{"formula": "AB-type thermal ALD of Pt on the Pt(111) surface (A = Pt(CH3)2(cod), B = H2O2)", "case": "doses: 10 Pa for 2 s then 100 Pa for 10 s, with 5 s purges, cod: 1,5-cyclooctadiene", "xc": "a mean-field microkinetic model on optB88-vdW//rev-vdW-DF2 (worse than guessing on published processes)", "remark": "this model missed its lab check; the precursor already loosens a ligand as it lands; the model has no sink for the precursor's carbon, so any that stays limits growth; saturation is unsure, as dense layers rebuild the surface; no growth of Pt, with solid C favoured; that may be false, as this functional puts deposition too far uphill", "net Pt growth per cycle at 100 °C [atoms/nm²]": 0.00}